Computed values

When O vacancy in LiZn(CO3)(OH) (Pmn21) (site 2a at 0 0.53 0.94, in the growth that favours it most) is calculated with r²SCAN with HSE06 band edges (remark: further charges may be stable), the E_f(q = +2, E_F = E_VBM) is -1.67 eV, the E_f(q = +1, E_F = E_VBM) is 0.96 eV and the E_f(q = 0, E_F = E_VBM) is 1.96 eV.